Simulation summary

[B2GP-PLYP-D3(BJ)//ωB97X-D3(BJ)] gas-phase dissociative electron attachment e⁻ + AlHMeCl → AlMeCl⁻ + H (remark: not checked against measurements): thermochemical threshold at 0 K = 2.04 eV
[LAK ΔSCF on r2SCAN geometries] amorphous InGaZnO4 of low density (4.75 g/cm³), O atom (neighbours Zn at 1.86 Å (which has 3 O), Ga at 1.93 Å (4 O), Ga at 1.98 Å (5 O); 3.73 Å from the defect) at an O vacancy (charge +2; the missing O was bonded to 2 In and 1 Zn; nearest metals In at 2.5 Å, Zn at 2.6 Å, In at 2.7 Å, Ga at 3.3 Å and Ga at 3.6 Å) (remark: not checked against measurements; a learned potential made the glass; the structure isn't a minimum in HSE06; includes a lasting rearrangement of the glass; without the cell's charged background, about 0.2 eV higher per unit of positive charge): oxygen 1s core-level binding energy minus its mean value in the film without defects = 0.70 eV
[HSE] Al-on-Zn substitutional defect near the amorphous Al2O3/amorphous InGaZn4O7 heterointerface, in the amorphous InGaZn4O7, 6.7 Å away from interface 1 (remark: one site in one model; shallow levels aren't counted): stable charge state across the a-InGaZn4O7 band gap = 1 e
[r2SCAN+rVV10] 2-atom Mo cluster on TiN(111) terminated by a complete O layer at the positions of the next N layer, lowest-energy structure lying parallel to the surface (remark: an idealized termination): minimum intra-cluster Mo-Mo bond length = 2.13 Å, shortest distance to a surface O atom = 2.02 Å, net atomic charge summed over the cluster, Bader method = 1.56 e, net spin magnetisation of the cluster by Hirshfeld partitioning = 2.0 Bohr magnetons, cluster adhesion energy referenced to the unrelaxed gas-phase cluster in its supported shape (positive means bound) = 3.13 eV
[harmonic transition-state theory on RPBE//rev-vdW-DF2] the reaction CNH2* → NH2* + C* on Si-terminated C49-TiSi2(021) (axes a < c < b): log10 of the forward rate constant in s⁻¹ at 200 °C = 8.7, log10 of the forward rate constant in s⁻¹ at 300 °C = 9.5, log10 of the forward rate constant in s⁻¹ at 400 °C = 10.1, log10 of the reverse rate constant in s⁻¹ at 300 °C, per site at unit coverages = -3.4
[transition-state theory on optB88-vdW//r2SCAN+rVV10] a-SiO2 slab with 4.1 surface OH per nm², reaction O-H* + HfCp(NMe2)3 → O-Hf(C5H5)(NMe2)2* + HNMe2 (HfCp(NMe2)3 = (cyclopentadienyl)tris(dimethylamido)hafnium) at a full inhibitor layer of 1,2,4-triazole (bound by triazole + OH* → C2H2N3* + H2O; 3.4 per nm²), 1.45 nm² slab cell, gas phase at 10 Pa (remark: not checked against measurements; from a constrained structure, not a true saddle; one patch of a glass that a learned potential made; the slab has a lower form; with estimated vibrations): log10 of the rate constant from the adsorbed state in s⁻¹ at 250 °C = -7.6
[ωB97M-V//ωB97X-D3(BJ)] gas-phase fragmentation of the OsI4⁻ anion to OsI3⁻ and atomic iodine (remark: not checked against measurements; unsure, as CCSD(T) disagrees): ΔE_diss(0 K) = 2.08 eV
[DD-RSH-CAM] Si2ON2 in Cmc21, #36, Cu interstitial (Cu_{i}) (remark: a lower state may be missing; the carriers may be the host's own; a charge may not be stable; a further charge may be stable; this method missed its lab check): upper limit of the stable charge-state range = 3 e